Simulation summary

* thermal ALD of Mo on Mo(110) from MoO2(acac)2, then H2, doses: 10 Pa for 2 s then 100 Pa for 10 s, with 5 s purges, acac: acetylacetonate: a mean-field microkinetic model on optB88-vdW//rev-vdW-DF2 (worse than guessing on published processes) (remark: this model missed its lab check; the model has no sink for the precursor's carbon, so any that stays limits growth; no growth of Mo, with solid C favoured; that may be false, as this functional puts deposition too far uphill) net GPC (Mo, 100 °C) 0.00 atoms/nm², net GPC (Mo, 200 °C) 0.00 atoms/nm², net GPC (Mo, 300 °C) 0.00 atoms/nm²
* thermal ALD of MoSi2 on Si-terminated tetragonal MoSi2(112) from Mo((CH3)3CN)2(N(CH3)2)2, then SiH4, then H2, doses: 10 Pa for 2 s then 100 Pa for 10 s then 100 Pa for 10 s, with 5 s purges: a mean-field microkinetic model on rev-vdW-DF2 (worse than guessing on published processes) (remark: this model missed its lab check; growth from the precursor alone may be false; the model has no sink for the precursor's carbon, so any that stays limits growth; saturation is unsure, as dense layers rebuild the surface; no growth of MoSi2, with solid Si3N4 favoured; that may be false, as this functional puts deposition too far uphill) net GPC (Mo, 100 °C) 0.00 atoms/nm², net GPC (Si, 100 °C) 0.00 atoms/nm², net GPC (Mo, 400 °C) 0.048 atoms/nm², net GPC (Si, 400 °C) 0.096 atoms/nm²
* Mo(CO)6/Si2Cl6/H2 thermal ALD of Mo3Si (dosed in that order) on Si-terminated Mo3Si(110), doses: 10 Pa for 2 s then 100 Pa for 10 s then 100 Pa for 10 s, with 5 s purges: a mean-field microkinetic model on r²SCAN+rVV10//rev-vdW-DF2 (worse than guessing on published processes) (remark: this model missed its lab check; growth from the precursor alone may be false; the model has no sink for the precursor's carbon, so any that stays limits growth; no growth of Mo3Si; that may be false, as this functional puts deposition too far uphill) net GPC (Mo, 100 °C) 0.00 atoms/nm², net GPC (Si, 100 °C) 0.00 atoms/nm², net GPC (Mo, 200 °C) 0.00 atoms/nm², net GPC (Si, 200 °C) 0.00 atoms/nm², net GPC (Mo, 300 °C) 0.0092 atoms/nm², net GPC (Si, 300 °C) 0.018 atoms/nm²